First-principles data

[r2SCAN+U] FeGaF5 in Immm: mean Bader basin volume (Fe) = 10.6 Å³, mean Bader basin volume (Ga) = 6.2 Å³, mean Bader basin volume (F) = 14.4 Å³
[DFT (r2SCAN)] Zr32C31 in #221: mean Bader basin volume (Zr) = 11.9 Å³, mean Bader basin volume (C) = 14.7 Å³
[DFT (r2SCAN)] Sc3Ni11Si4 in P63/mmc: mean Bader basin volume (Sc) = 9.9 Å³, mean Bader basin volume (Ni) = 12.8 Å³, mean Bader basin volume (Si) = 13.0 Å³
[DFT (r2SCAN)] NbBe2 in #227: mean Bader basin volume (Nb) = 16.5 Å³, mean Bader basin volume (Be) = 9.1 Å³
[DFT (r2SCAN)] Nb4GeB in #124: mean Bader basin volume (Nb) = 15.8 Å³, mean Bader basin volume (Ge) = 17.6 Å³, mean Bader basin volume (B) = 11.6 Å³
[DFT (r2SCAN)] NaBrO2 in P21/c: mean Bader basin volume (Na) = 9.4 Å³, mean Bader basin volume (Br) = 22.8 Å³, mean Bader basin volume (O) = 17.6 Å³
[DFT (r2SCAN)] Ti2Ni2Ga in #71: mean Bader basin volume (Ti) = 10.8 Å³, mean Bader basin volume (Ni) = 15.8 Å³, mean Bader basin volume (Ga) = 15.8 Å³
[r2SCAN+rVV10] C28H46Ni in #2: mean Bader basin volume (Ni) = 11.7 Å³, mean Bader basin volume (C) = 9.1 Å³, mean Bader basin volume (H) = 7.0 Å³
[r2SCAN+rVV10] C12H12CdI2N2 in C2/c: mean Bader basin volume (N) = 12.8 Å³, mean Bader basin volume (H) = 6.0 Å³, mean Bader basin volume (Cd) = 18.2 Å³, mean Bader basin volume (C) = 10.2 Å³, mean Bader basin volume (I) = 50.8 Å³
[r2SCAN+U] MnAs2O6 in #162: mean Bader basin volume (Mn) = 10.3 Å³, mean Bader basin volume (As) = 5.8 Å³, mean Bader basin volume (O) = 12.1 Å³
[r2SCAN+U+rVV10] Rb2NaCrI6 in #12: mean Bader basin volume (Rb) = 30.6 Å³, mean Bader basin volume (Na) = 9.5 Å³, mean Bader basin volume (Cr) = 11.9 Å³, mean Bader basin volume (I) = 50.2 Å³
[r2SCAN+rVV10] Fr2NaAmI6 in #225: mean Bader basin volume (Fr) = 49.3 Å³, mean Bader basin volume (Na) = 9.3 Å³, mean Bader basin volume (Am) = 21.7 Å³, mean Bader basin volume (I) = 54.4 Å³